Calculated properties

compound  space group  case  theory  remark  result
P(CH3)3 overlayer on Cu(111)  -  0.9 nm² surface supercell  optB88-vdW//rev-vdW-DF2  -  average binding energy per adsorbate at 1.1 per nm², with negative meaning bound -1.51 eV; average binding energy per adsorbate at 2.2 per nm², with negative meaning bound -1.39 eV; average binding energy per adsorbate at 3.3 per nm², with negative meaning bound -1.17 eV
OH-terminated amorphous HfO2 (6.7 OH nm⁻²)  -  inhibitor layer of (dimethylamino)trimethylsilane (bound by SiMe3(NMe2) + H* → SiC3H9* + C2H7N), 1.19 nm² surface unit cell  optB88-vdW//r2SCAN+rVV10  r2SCAN+rVV10 missed its lab check on layers' densities and losses; one patch of a glass that a learned potential made; sensitive to the site  full-layer coverage, until sites run out or further molecules gain over 0.5 eV less than the first 3.3 molecules per nm²
aqueous cleavage of the Al-N bond of [Al(OH)3-NH2]⁻ (a cluster model of AlN in an alkali) by HF with H3O⁺  -  1 M pre-complexed etchant, +3 explicit H2O, new metal-ligand bond forms first  LC-ωPBE-D3(BJ)/SMD//B3LYP-D4  this method missed its lab check; the metal has fewer neighbors than in many solids, so may react far more easily than its film; the metal may hold too few waters; ωB97M-V's barriers on metals are below measured ones  Δ‡G at 25 °C (greatest increase from the reactants or any preceding local minimum) 29.6 kJ mol⁻¹; log10 k (Eyring, per bond, k in s⁻¹, 25 °C, 1 M preassociated etchant) 7.6
RhBi3  Pnma  r2SCAN-relaxed structure, b < a < c  HSE06 + Boltzmann transport with a constant mean free path  the same calculation in r2SCAN missed its lab check; without dispersion, so weakly bound layers or chains may lie too far apart; the mean Hall coefficient's sign depends on the scattering that is assumed; so anisotropic that a polycrystal's value can lie far from the mean  ordinary Hall effect (OHE) coefficient in a weak a-axis magnetic field at 295 K (negative for electrons) 1.10 ×10⁻¹⁰ m³/C; low-field Hall coefficient R0 for H ∥ b at T = 295 K 0.548 ×10⁻¹⁰ m³/C; ordinary Hall resistivity per unit field ρH/B at 295 K for weak B along c (negative for electron-like conduction) 5.68 ×10⁻¹⁰ m³/C; 295 K ordinary Hall coeff. (low field, avg. over directions, − for electrons, + for holes) 2.44 ×10⁻¹⁰ m³/C
interstitial H near the interface of HfO2/SiO2 on Si(110)  -  2.7 Å into the amorphous SiO2 from interface 3, the second interface of SiO2 with HfO2, bonded to 1 O at charge +1, bonded to 1 Hf at charge -1  HSE06  one site in one model; its depth differs with its charge; this method missed its lab check; includes rebonding  ΔQ (+1/-1) 11.9 amu^½ Å
α-cristobalite SiO2(101) surface with 4.9 single silanol groups per nm²  -  band of the Si-O stretch of OH bonded to Si (mixed with the motion of the slab's own bonds; bend of OH bonded to Si; one mode per cell) at the reacting site before the step O-HfCl3* + NH3 → O-HfCl2(NH2)* + HCl (earlier: HfCl4 binds at O-H and loses Cl as HCl), 1.6 nm² supercell  PBEsol  not checked against measurements; rough, from few k-points  sum of the two in-plane components of the infrared intensity per cell 37 km/mol
reaction (Cp)* → CHCHCHCHCH* on Si-terminated NiSi2(111)  -  -  harmonic transition-state theory on RPBE//rev-vdW-DF2  -  log10 of the rate constant of the forward reaction in s⁻¹ at 200 °C -7.1; log10 of the rate constant of the forward reaction in s⁻¹ at 300 °C -3.8; log10 of the rate constant of the forward reaction in s⁻¹ at 400 °C -1.4; common logarithm of the rate constant of the back reaction in s⁻¹ at 300 °C 1.4
V_O + H near the interface of a-Al2O3 on a-In3GaZn2O8  -  0.4 Å into the a-In3GaZn2O8 from interface 1  TASK  one site in one model; shallow levels aren't counted; the passivant doesn't stay bonded at the defect; its depth differs with its charge  most stable defect charge state with the Fermi energy at the amorphous In3GaZn2O8 valence-band edge 3 e; stable defect charge for the Fermi level at the bottom of the conduction band of amorphous In3GaZn2O8 1 e
LuNiAl4  Cmcm  r2SCAN structure, axes a < c < b  PBEsol  -  ρλ along the a axis at constant λ 11.8 ×10⁻¹⁶ Ω m²; (ρ₀λ)_b, constant mean free path 35.5 ×10⁻¹⁶ Ω m²; resistivity–mean free path product for transport along c, constant-λ approximation 14.6 ×10⁻¹⁶ Ω m²; ρ0λ from the directionally averaged conductivity in the constant-mean-free-path approximation 16.5 ×10⁻¹⁶ Ω m²
Ag  Fm-3m  Pt on a lattice site (Pt_Ag)  r2SCAN + defect scattering theory  spin-orbit coupling would change it  residual resistivity increase per at.% of defects, dilute limit 1.05 μΩ cm per at.%
interstitial F in amorphous In-Ga-Zn-O with an In:Ga:Zn atomic ratio of 3:1:1  -  site of a threefold-coordinated fluoride anion at charge -1, F–In distances of 2.16, 2.25 and 2.49 Å, Fermi energy at the conduction band edge, with respect to ½F2  HSE06 (relaxed in HSE06)  a learned potential made the glass; not checked against measurements; one site in one model  E^f (q = -1) -3.09 eV
gaseous W(CO)4(N2)  -  name: tetracarbonyl(dinitrogen)tungsten  ωB97M-V without VV10//ωB97X-D3(BJ)  -  μ_tot 3.95 D